DFT results

crystal & space group & system & method & result \\
\hline
tetragonal Nb₈Mo & I4/mmm & (110) surface, 13.8 Å thick & r2SCAN+SOC & density of states within about 0.2 eV of the Fermi level 1.252 states/eV per atom \\
tetragonal SmCo₂Ge₂ & I4/mmm & - & DFT (PBEsol) & density of states within about 0.2 eV of the Fermi level 2.009 states/eV per atom; spin polarisation near the Fermi level 74.04 %; largest spin moment on one atom 5.519 μB \\